{"formula": "Sc2IrCo", "sg": "Fm-3m", "case": "(110) surface plane, 8.9 Å slab", "xc": "DFT-HSE06", "calculated band gap [eV]": 0.00}
{"formula": "Li2MnBr5", "sg": "Cm", "xc": "DFT-PBEsol", "largest spin moment on one atom [μB]": 3.605}